Computed values

We ran WC on ScTi₃N₄ (space group Cmmm) and found that its electronic DOS in a window of about ±0.4 eV centered on the Fermi energy is 0.369 states/eV per atom.

We ran AM05 on MoGeSi (space group I4mm) and found that its electronic DOS in a window of about ±0.4 eV centered on the Fermi energy is 0.175 states/eV per atom.

We ran DFT (PBE) on a neutral Al-on-B antisite in MoAlB MAB phase (30 atoms/cell) and found that its electronic DOS in a window of about ±0.4 eV centered on the Fermi energy is 0.221 states/eV per atom.

When a substitutional Co impurity at the Cu site in fluorite-type Al₂Cu (space group Fm-3m) (Co doping level: 25%) is calculated with SCAN, the electronic DOS in a window of about ±0.4 eV centered on the Fermi energy is 0.357 states/eV per atom.

When LiLaInGa₅ (space group P4/mmm) is calculated with DFT (PBEsol), the electronic DOS in a window of about ±0.4 eV centered on the Fermi energy is 0.421 states/eV per atom and the LiLaIn₆–LiLaGa₆ mixing energy (P4/mmm endmembers as reference) is 17.3 meV atom⁻¹.

When a neutral Pt vacancy defect (next to 1 Ir, 2 Ni, 1 Pt and 6 Si) in IrPt₂Ni₅Si₈ (space group Pm) (32 atoms/cell) is calculated with DFT (LDA), the electronic DOS in a window of about ±0.4 eV centered on the Fermi energy is 0.279 states/eV per atom.

We ran DFT (PBEsol) on a substitutional Bi impurity at the Si site (site 1 of 2) in WSiC₂ (space group P3m1) (1 in every 8 substituted) and found that its electronic DOS in a window of about ±0.4 eV centered on the Fermi energy is 0.311 states/eV per atom.

We ran r²SCAN+rVV10 on a neutral Nb vacancy defect (site 1 of 2) in TiNb₂TaC₄ (space group P2/m) (32 atoms/cell) and found that its electronic DOS in a window of about ±0.4 eV centered on the Fermi energy is 0.255 states/eV per atom.

We ran DFT (PBE) on ordered Sn₀.₅Ge₀.₃Si₀.₂ (space group Cm) and found that its electronic DOS in a window of about ±0.4 eV centered on the Fermi energy is 0.092 states/eV per atom.

When a substitutional P impurity at the S site (next to 1 Mo and 2 Re) in MoReS₂Te₂ (space group Imm2) (P doping level: 12.5%) is calculated with DFT (r2SCAN), the electronic DOS in a window of about ±0.4 eV centered on the Fermi energy is 0.451 states/eV per atom.

When a substitutional Zn impurity at the Mg site in MgAg (space group R-3m) (Zn doping level: 12.5%) is calculated with DFT (PBEsol), the electronic DOS in a window of about ±0.4 eV centered on the Fermi energy is 0.299 states/eV per atom.

When FePt₂Ni (space group R3m) is calculated with DFT (PBEsol), the electronic DOS in a window of about ±0.4 eV centered on the Fermi energy is 1.052 states/eV per atom, the spin polarisation of the electronic states near the Fermi level is -37.52 % and the largest on-site spin moment is 2.892 μB.

When a neutral W-on-Mo antisite (site 2 of 5) in W3Mo5N8 (space group Pm) (32-atom cell) is calculated with DFT (LDA), the electronic DOS in a window of about ±0.4 eV centered on the Fermi energy is 0.386 states/eV per atom.

We ran DFT (PBEsol) on a substitutional Co impurity at the Si site (site 2 of 2) in Si₄Ge₃C (space group R3m) (biaxial ε∥ = +3% on (111), doping level 1/16) and found that its electronic DOS in a window of about ±0.4 eV centered on the Fermi energy is 0.212 states/eV per atom.

When IrSe2 (space group C2/m) is calculated with DFT (PBE), the electronic DOS in a window of about ±0.4 eV centered on the Fermi energy is 0.290 states/eV per atom.

When Cd substituting for Ag (site 2 of 2) in 4H-Ag (space group P63/mmc) (1 in 36) is calculated with DFT (PBEsol) (remark: doubtful), the electronic DOS in a window of about ±0.4 eV centered on the Fermi energy is 0.252 states/eV per atom.

We ran DFT (PBE) on a substitutional Sn impurity at the Hf site in Hf₂TiN₃ (space group I4/mmm) (1 in every 10 substituted) and found that its electronic DOS in a window of about ±0.4 eV centered on the Fermi energy is 0.369 states/eV per atom.

When Li₃Ag (space group Fm-3m) is calculated with WC, the electronic DOS in a window of about ±0.4 eV centered on the Fermi energy is 0.357 states/eV per atom.

When GeSi6C6Sn (space group Cm) is calculated with revPBE, the electronic DOS in a window of about ±0.4 eV centered on the Fermi energy is 0.129 states/eV per atom.

When NaTh (space group Cmmm) is calculated with r²SCAN+SOC, the electronic DOS in a window of about ±0.4 eV centered on the Fermi energy is 0.991 states/eV per atom.

When a neutral O vacancy in HgTaO3 (space group Pm-3m) (40-atom cell) is calculated with DFT (PBE), the electronic DOS in a window of about ±0.4 eV centered on the Fermi energy is 0.246 states/eV per atom.

We ran rev-vdW-DF2 on a neutral Nb-on-Ta antisite (site 5 of 5) in Ta₅NbN₆ (space group Pm) (24 atoms/cell) and found that its electronic DOS in a window of about ±0.4 eV centered on the Fermi energy is 0.117 states/eV per atom.

When Ca₃Au (space group Pnma) is calculated with LDA (VWN), the electronic DOS in a window of about ±0.4 eV centered on the Fermi energy is 0.860 states/eV per atom.

We ran PBE+D3 on a neutral As vacancy defect in LiAuAsCl (space group Pmmn) (32 atoms/cell) and found that its electronic DOS in a window of about ±0.4 eV centered on the Fermi energy is 0.216 states/eV per atom.